Calculated properties

compound	symmetry	system	functional	remark	orientationally averaged effective hole mass (harmonic average) [m₀]
ScAgP2S6	P-31c, No. 163	free-standing 2D crystal, 1 layer	r2SCAN	doubtful	0.815